First-principles data

| Compound | Symmetry | Theory | Incompressibility [GPa] |
|---|---|---|---|
| KGaGeO4 | I-4 | PBEsol | 46 |